Calculated properties

Within r²SCAN, near-interface N_C in SiO2/4H-SiC (polar faces) (3.9 Å into the 4H-SiC from interface 1, the Si face, (0001), of 4H-SiC against SiO2, at a site bonded to 4 Si) (remark: one site in one model; one charge is only metastable; a charge may be bound only by the small cell; the same calculation in HSE06 missed its lab check) is found to have a transition level above valence band of 4H-SiC (+1/0) of 2.81 eV and a transition level above valence band of 4H-SiC (0/-1) of 2.65 eV.